Calculated properties

Au replacing Mg in ZnMgSiO4 (No. 74) (sublattice concentration 1/4) was studied in GGA-PBEsol (remark: doubtful: the moment doesn't fit the electron count, so bands are partly filled on this k-mesh), where its net spin magnetisation per cell equals 0.574 Bohr magnetons and its largest on-site spin moment equals 0.222 Bohr magnetons.
A neutral Zn interstitial in Zn2Ni3O8 (No. 186) (periodic cell with 26 atoms) was studied in WC (remark: doubtful: the moment doesn't fit the electron count, so bands are partly filled on this k-mesh), where its net spin magnetisation per cell equals 1.883 Bohr magnetons and its largest on-site spin moment equals 0.609 Bohr magnetons.
P replacing O (site 1 of 2) in NbRb3O8 (No. 121) (sublattice concentration 1/16) was studied in vdW-DF2, where its net spin magnetisation per cell equals 1 Bohr magnetons and its largest on-site spin moment equals 0.712 Bohr magnetons.
Within TPSS, a neutral H interstitial in Al4As3P (P-43m) (32-atom cell) (remark: doubtful: the moment doesn't fit the electron count, so bands are partly filled on this k-mesh) is found to have a net spin magnetisation per cell of 0.838 Bohr magnetons and a largest on-site spin moment of 0.156 Bohr magnetons.
Sb substituting for Si in stishovite (SiO2) (P42/mnm) (1 in 8) was studied in LAK (remark: doubtful: the moment doesn't fit the electron count, so bands are partly filled on this k-mesh), where its net spin magnetisation per cell equals 0.500 Bohr magnetons and its largest on-site spin moment equals 0.169 Bohr magnetons.
Within optB88-vdW, C substituting for N (site 5 of 5) in InGa2Al2N5 (Cm) (10% C) (remark: doubtful: the moment doesn't fit the electron count, so bands are partly filled on this k-mesh) is found to have a net spin magnetisation per cell of 0.824 Bohr magnetons and a largest on-site spin moment of 0.201 Bohr magnetons.
Within LDA+U, N replacing O (site 1 of 3) in SnTi3O8 (No. 71) (3.12% N doping) is found to have a net spin magnetisation per cell of 1 Bohr magnetons and a largest on-site spin moment of 0.509 Bohr magnetons.
Within r²SCAN, N replacing O (next to 1 Cd, 1 Mg and 2 Zn) in ZnCdMgO3 (No. 36) (16.7% N doping) is found to have a net spin magnetisation per cell of 1 Bohr magnetons and a largest on-site spin moment of 0.295 Bohr magnetons.
Within r2SCAN+D3(BJ), a neutral As-site vacancy in chalcopyrite BeSiAs2 (periodic cell with 32 atoms) is found to have a net spin magnetisation per cell of 0.999 Bohr magnetons and a largest on-site spin moment of 0.136 Bohr magnetons.
A Sb substitutional in S (No. 154) (sublattice concentration 1/27) was studied in GGA-PBE, where its net spin magnetisation per cell equals 1 Bohr magnetons and its largest on-site spin moment equals 0.311 Bohr magnetons.
As substituting for Be in BeCo (Pm-3m) (1 in 16) was studied in r²SCAN (remark: doubtful), where its net spin magnetisation per cell equals 2.523 Bohr magnetons.
Within r²SCAN, a neutral As vacancy (next to 3 Al and 1 In) in InAlPAs (P3m1) (36-atom cell) (remark: doubtful) is found to have a net spin magnetisation per cell of 0.334 Bohr magnetons and a largest on-site spin moment of 0.028 Bohr magnetons.
Neutral H at an interstitial site in ordered Sn0.0625Si0.4375Ge0.5 (No. 119) (periodic cell with 32 atoms) was studied in GGA-PBE (remark: doubtful), where its net spin magnetisation per cell equals 0.221 Bohr magnetons and its largest on-site spin moment equals 0.031 Bohr magnetons.
A neutral Be vacancy (site 3 of 3) in Cd3Be3S5Se (P3m1) (36-atom cell) was studied in HSE (remark: doubtful), where its net spin magnetisation per cell equals 2 Bohr magnetons.
N replacing O (site 2 of 4) in HfSi3O8 (No. 10) (6.25% N doping) was studied in GGA-PBEsol, where its net spin magnetisation per cell equals 0.960 Bohr magnetons and its largest on-site spin moment equals 0.610 Bohr magnetons.
Within GGA-PBE, P replacing Si (site 4 of 5) in SiC (No. 156) (5% P doping) (remark: doubtful) is found to have a net spin magnetisation per cell of 0.101 Bohr magnetons and a largest on-site spin moment of 0.003 Bohr magnetons.
C substituting for N (site 2 of 4) in alpha-Si3N4 (P31c) (1 in 16) was studied in GGA-PBE (remark: doubtful), where its net spin magnetisation per cell equals 0.500 Bohr magnetons and its largest on-site spin moment equals 0.117 Bohr magnetons.
Within PBE+U, H substituting for O in rock-salt ZnO (Fm-3m) (25% H) (remark: doubtful) is found to have a net spin magnetisation per cell of 0.157 Bohr magnetons and a largest on-site spin moment of 0.019 Bohr magnetons.
Within BLYP+D3(BJ), a neutral Ge vacancy in stannite Cu2ZnGeS4 (I-42m) (32-atom cell) is found to have a net spin magnetisation per cell of 0.046 Bohr magnetons and a largest on-site spin moment of 0.003 Bohr magnetons.
Pb replacing Sc in Sc2O3 (No. 167) (25% Pb doping) was studied in LDA, where its net spin magnetisation per cell equals 0.989 Bohr magnetons and its largest on-site spin moment equals 0.295 Bohr magnetons.
Within LDA, Ge substituting for P in wurtzite AlP (P63mc) (1 in 18) (remark: doubtful) is found to have a net spin magnetisation per cell of 0.487 Bohr magnetons and a largest on-site spin moment of 0.096 Bohr magnetons.
Within PBE+D3(BJ), Br substituting for Se (site 4 of 4) in W3MoSe8 (Pmm2) (6.25% Br) (remark: doubtful) is found to have a net spin magnetisation per cell of 0.218 Bohr magnetons and a largest on-site spin moment of 0.110 Bohr magnetons.
Within HSEsol, a neutral Al interstitial in GaAlN2 (P3m1) (under +1.6% of biaxial strain in the (0001) plane, 32-atom cell) (remark: doubtful) is found to have a net spin magnetisation per cell of 0.500 Bohr magnetons and a largest on-site spin moment of 0.054 Bohr magnetons.
Within GGA-PBEsol, As replacing S in corderoite (Hg3S2Cl2) (No. 199) (sublattice concentration 1/8) is found to have a net spin magnetisation per cell of 1 Bohr magnetons and a largest on-site spin moment of 0.264 Bohr magnetons.